Simulation summary

Calculations on an Al atom (in AlHO; bonded to O, and to 3 O of the surface) of the adsorbed product of the step (O)2AlCl* + H2O → (O)2Al(OH)* + HCl (earlier: AlCl3 monomer binds at O-H and loses Cl as HCl, then the grafted group loses Cl as HCl to another O-H) on hydroxylated α-Al2O3(0001), with 15.3 bridging OH per nm² (coverage 0.73 per nm²) with PBEsol ΔSCF on r2SCAN+rVV10 geometries (remark: not checked against measurements; the product may have lower forms) yield an Al 2p3/2 BE shift from Al with 3 bonded Cl neighbors in AlCl3 vapor of -5.07 eV.